r²SCAN gives MgZn2As2 (P-3m1) (at 300 K) a cubic forces at classical thermal displacements percent of harmonic of 26, a four phonon percent of heat carrying phonons scattering of 11 and a tunnelling percent of conductivity of 12. r²SCAN gives Cd₂OS (I-42d, tetragonal) (at 300 K) a cubic forces at classical thermal displacements percent of harmonic of 25, a four phonon percent of heat carrying phonons scattering of 20 and a tunnelling percent of conductivity of 2. r²SCAN gives Cu2ZnSiSe4 (Pmn21) (at 600 K) a cubic forces at classical thermal displacements percent of harmonic of 30, a four phonon percent of heat carrying phonons scattering of 22 and a tunnelling percent of conductivity of 8. r2SCAN+rVV10 predicts that ordered CdSn₀.₅Si₀.₅As₂ (I-4, tetragonal) (at 300 K) has a cubic forces at classical thermal displacements percent of harmonic of 18, a four phonon percent of heat carrying phonons scattering of 15 and a tunnelling percent of conductivity of 1. r²SCAN gives Cd2OSe (Cmc21) (at 300 K) a cubic forces at classical thermal displacements percent of harmonic of 25, a four phonon percent of heat carrying phonons scattering of 18 and a tunnelling percent of conductivity of 8. r²SCAN gives SrCaGa4O8 (Imm2) (at 300 K) a cubic forces at classical thermal displacements percent of harmonic of 17, a four phonon percent of heat carrying phonons scattering of 21 and a tunnelling percent of conductivity of 33. r²SCAN gives NaLi₃GeO₄ (I4₁/a, tetragonal) (at 300 K) a cubic forces at classical thermal displacements percent of harmonic of 19, a four phonon percent of heat carrying phonons scattering of 11 and a tunnelling percent of conductivity of 41. r²SCAN gives Nd₂Cu₂O₅ (Pbam, orthorhombic) (at 300 K) a cubic forces at classical thermal displacements percent of harmonic of 16, a four phonon percent of heat carrying phonons scattering of 8 and a tunnelling percent of conductivity of 20.